First-principles data

compound, space group, system, theory, remark, result
alpha-quartz SiO2, P3221, "Al on Si's site next to Sn on Si's site, net spin 2 μB at charge +1 and 1 μB at charge 0, in a metastable form at charge 0", DFT-HSE06, -, transition level above valence band (+1/0) 0.17 eV; transition level below conduction band (+1/0) 7.65 eV
amorphous ternary oxide containing gallium and zinc in a mole ratio of 1 to 5, -, "Zn atom (with a share of the trapped electrons; neighbours O at 2.01, 2.08 and 2.25 Å; nearest metal Zn at 2.52 Å; 2.78 Å from the defect) at interstitial H (charge -1; as a hydroxyl; nearest metals Zn at 2.5 Å, Zn at 2.5 Å, Zn at 2.8 Å, Zn at 2.9 Å and Ga at 3.0 Å)", r²SCAN ΔSCF, "not checked against measurements; a learned potential made the glass; metals trap two of the electrons, and in HSE06 such forms are almost never as stable as charge +1; includes a lasting rearrangement of the glass; without the cell's charged background, about 0.2 eV higher per unit of positive charge", core-level Zn 2p binding-energy shift (relative to its element's mean in the defect-free film) 0.62 eV
"atomic N adsorbed on Ge(111), with one Cl on each top Ge atom", -, coverage 0.80 per nm², r²SCAN+rVV10, a bond of the surface opens, net Bader charge on the adsorbate -1.53 e; vacuum level shift on adsorption -0.04 eV; magnitude of the adsorbate's Hirshfeld spin moment 0.12 μB
amorphous In-Ga-Zn oxide (In:Ga:Zn = 5:1:6), -, "O atom (bonded to 1 In, 1 Ga and 2 Zn; 2.51 Å from the defect) at an O vacancy holding one H (charge -1; as H on metal; the missing O was bonded to 2 In and 2 Zn; nearest metals Zn at 1.8 Å, In at 1.9 Å, In at 1.9 Å, Zn at 2.5 Å and Zn at 3.1 Å)", LAK on r²SCAN geometries, "such values missed their lab check; a learned potential made the glass; the structure isn't a minimum in HSE06; metals trap two of the electrons, and in HSE06 such forms are almost never as stable as charge +1", quadrupole coupling C_Q of ¹⁷O -2.38 MHz
"amorphous H12Si108 (a-Si:H, 10 at.% H)", -, "reaction Si-H + H2S → Si-SH + H2 of one molecule with one Si-H bond, at one 1.5 Å bond picked for a low transition state, with the attacked Si bonded to 1 H and 3 Si, and the leaving H to 1 Si", r²SCAN+rVV10, not checked against measurements; a learned potential made the glass; other bonds change too; some cells of the glass have a lower form, energy of the molecule beside the bond before it reacts (relative to the free gas and the empty glass) -0.32 eV
reaction HI* → H* + I* on Ru(0001) precovered with 1.3 hfac per nm², -, "1.59 nm² cell, hfac: hexafluoroacetylacetonate", harmonic transition-state theory on optB88-vdW//rev-vdW-DF2, the same calculation in rev-vdW-DF2 missed its lab check on clean surfaces' barriers; the saddle is mainly another motion than the bond's breaking, "log10 of the forward rate constant in s⁻¹ (200 °C) 12.1; log10 of the forward rate constant in s⁻¹ (300 °C) 12.3; log10 of the forward rate constant in s⁻¹ (400 °C) 12.4; log10 of the backward rate constant in s⁻¹ (300 °C, per site at unit coverages) -5.7"
GdScO3 in its perovskite form, -, "(111) film at 0% biaxial strain, space group P21/c, pseudocubic axes a ≤ b ≤ c, single domain at 0 K and fixed strain", r²SCAN+rVV10 with PBEsol's Born charges and ε∞, not checked against measurements; functionals give different space groups, lowest principal static permittivity 22.8; middle principal static permittivity 29.1; highest principal static permittivity 31.5
amorphous ternary oxide containing indium and zinc in a mole ratio of 1 to 3, -, "Zn atom (bonded to 4 O at 1.90 to 2.05 Å) (the lower in coupling of 2 such), defect-free, quenched sample 6", HSE06 on r²SCAN geometries, such values missed their lab check; a learned potential made the glass, quadrupole coupling C_Q of ⁶⁷Zn 17.6 MHz
amorphous SiC:H dielectric whose H atomic fraction is 42% (represented by Si40C44H60), -, "reaction Si-CH3 + CH3OH → Si-OCH3 + CH4 of one molecule with one Si-CH3 bond, at one 1.87 Å bond picked for a low transition state, with the attacked Si bonded to 1 H and 3 C, and the leaving C to 3 H and 1 Si at angles of 107°, 112° and 114° to the bond", r²SCAN on r²SCAN+rVV10 geometries, "barely checked against measurements; the glass is a bond-switching model; probably about 0.2 eV too low, to judge by coupled cluster on molecules", transition-state energy (relative to the free gas and the empty glass) 2.05 eV; activation barrier (from the molecule's lowest state beside the bond) 1.78 eV
GaN, P63mc, "periodically ordered alloy containing 1 Al_Ga per 2 Ga lattice sites, wurtzite structure, neutral GaAlN2 cell of symmetry P3m1, Al fills whole (0001) planes", DFT-r2SCAN, good to about 1 Å³, volume change per Al atom (from the pure host) -2.0 Å³
bare RuAl(110), -, "ordered monolayer of the carboxylic acid C13H26O2 (R-COOH → RCOO* + ½ H2, R = dodecyl)", BEEF-vdW on rev-vdW-DF2 geometries, "not checked against measurements; r2SCAN+rVV10's magnetism here may be an artefact; a small difference, which magnifies errors", "reaction energy per added molecule (on going from 3.19 to 3.99 per nm², negative if favourable) -2.3 eV; reaction energy per added molecule (on going from 3.99 to 5.32 per nm², negative if favourable) -0.7 eV"
hydroxyl-covered monoclinic HfO2(-111) with OH densities of 2.3 nm⁻² (terminal) and 2.3 nm⁻² (bridging), -, "surface O atom (bonded to Hf, and to Mo of the adsorbate; accepting an H bond from O; 0.3 Å above the adsorbate-free surface's top heavy atom; one of 2 alike) beside the adsorbed product of the step O-H* + O-MoO2Cl* → (O)2MoO2* + HCl (earlier: MoO2Cl2 binds at O-H and loses Cl as HCl), coverage 0.76 per nm²", HSE06 ΔSCF on r²SCAN+rVV10 geometries, "its lab check passed, but had no case like this; the product may have lower forms", "core-level O 1s binding energy (from the vacuum level of the adsorbate-free surface, calibrated to one measured line) 535.25 eV; core-level O 1s binding-energy shift (relative to the substrate's own line) 0.06 eV"